DFT results

| Compound | Symmetry | System | Theory | Volume [Å³/atom] |
|---|---|---|---|---|
| In5AlAs3Sb3 | P3m1 | - | r2SCAN+rVV10 | 30.4 |
| ordered LiMg0.5Zn0.5As | P-4m2 | - | DFT (PBEsol) | 18.2 |
| D022 NbAl3 | - | - | DFT (PBEsol) | 15.7 |
| Nb2Al | Fmmm | - | PET-MAD-S 1.6 (machine-learned potential) | 17.3 |
| BaIrNiCu | R3m | - | BLYP | 22.7 |
| SrV2PdO8 | P-3 | - | r2SCAN meta-GGA | 13.4 |
| K2MgSnTe4 | I-42m | - | r2SCAN meta-GGA | 34.9 |
| ordered Hg0.2Zn0.8S0.6Te0.4 | Imm2 | - | vdW-DF-C09 | 24.3 |
| Rb2TiCl4Br2 | I4/mmm | +2.4% biaxial strain in the (001) plane | SCAN0 | 29.5 |
| ScIr2AgB2 | Cmmm | - | DFT (PBEsol) | 13.4 |
| V5Mo | P4/mmm | - | DFT (PBEsol) | 13.3 |
| Ca6HfSe2S6 | Fm-3m | - | rev-vdW-DF2 | 24.6 |